Computed values

| Compound | Symmetry | Method | Remark | ΔEf [eV/atom] |
|---|---|---|---|---|
| HgSeSi | Pmn2_1, no. 31 | DFT-LDA | - | 0.00 |
| Rb2FeRuO6 | R3m | DFT-LDA | doubtful: it includes the strain energy of another functional's geometry | -1.65 |
| Al6As4PSb | Pmm2, no. 25 | OFR2 | - | -0.49 |
| AsCuSnTe | R3m, no. 160 | GGA-PBEsol | - | -0.07 |